{"formula": "the transition state of the gas-phase ligand exchange MoH2(EtCp)2 + AlH3 → MoH3(EtCp) + AlH2(EtCp)", "case": "singlet path, step 2 of 2", "xc": "ωB97X-D3(BJ)", "Al-C distance (bond that the reaction forms) [Å]": 1.97, "Al-C Mayer bond order (bond that the reaction forms)": 0.97}
{"formula": "the reactant complex of the gas-phase ligand exchange Mo(CH2CHCH2)Cp(CO)2 + AlH(CH3)2 → MoHCp(CO)2 + Al(CH2CHCH2)(CH3)2", "case": "singlet", "xc": "ωB97X-D3(BJ)", "Al-C distance (bond that the reaction forms) [Å]": 4.16, "Al-C Mayer bond order (bond that the reaction forms)": 0.00}
{"formula": "the gas-phase ligand exchange Ru(CH3)Cl3 + Al(CH3)3 → Ru(CH3)2Cl2 + Al(CH3)2Cl", "xc": "ωB97X-D3(BJ)", "Al-C distance (reacting bond in the second reactant) [Å]": 1.96, "Al-C Mayer bond order (reacting bond in the second reactant)": 1.05, "Hirshfeld charge on the Al in the second reactant [e]": 0.59}
{"formula": "transition state of the gas-phase ligand exchange Ni(EtCp)2 + Al(CH3)3 → Ni(EtCp)(CH3) + Al(EtCp)(CH3)2", "case": "step 1 of the 2-step triplet mechanism", "xc": "ωB97X-D3(BJ)", "Al-C distance (bond that the reaction forms) [Å]": 2.45, "Al-C Mayer bond order (bond that the reaction forms)": 0.34}